First-principles data

According to HSE, a nitrogen atom occupying an oxygen lattice site next to hydrogen at an interstitial site in monoclinic ZrO2 in P21/c (charge -1, spin 1/2, on the O site with 3 Zr at a mean 2.09 Å, about C1 symmetry, nucleus: Zr with 7 O at 2.09 to 2.27 Å, 3.3 Å from the atom with the most spin) (remark: not checked against measurements; this charge is never the stable one) has a quadrupolar coupling constant of ⁹¹Zr of -16.0 MHz and a quadrupolar asymmetry parameter η_Q of 0.32.
According to DD-PBE0 on HSE06 geometries, a fluorine atom occupying an oxygen lattice site next to hydrogen at an interstitial site in HfZrO4 in Pc (polar orthorhombic phase, Hf and Zr in alternate (001) planes, charge -1, spin 1/2, on the O site with 1 Hf and 2 Zr at a mean 2.11 Å, about C1 symmetry, nucleus: Zr with 1 H at 2.04 Å, 6 O at 2.06 to 2.55 Å and 1 F at 2.50 Å, 3.51 Å from the atom with the most spin) (remark: not checked against measurements; this charge is never the stable one) has a quadrupolar coupling constant of ⁹¹Zr of 32.0 MHz.